Computed values

With the study of doping limits (r2SCAN, against HSE06's band edges), we obtain for GaScO3 (space group C2/m) a p-type Fermi-level pinning energy above the valence-band maximum of 0.84 eV and an n-type doping limit below the conduction band minimum of 0.25 eV.